Calculated properties

Crystal & Case & Method & Defect formation energy [eV] \\
\hline
low quartz (silica) & neutral Cu at an interstitial site (Cu$_\text{i}$), 27-atom cell, Si-rich growth conditions & MACE-MPA-0 (machine-learned potential) & 3.0 \\